DFT results

## PbSi$_2$ (P3m1, No. 156), using the SnSi$_2$ cell parameters
GGA-PBE results
elastic constant C33: 128.4 GPa
elastic constant C44: 30.17 GPa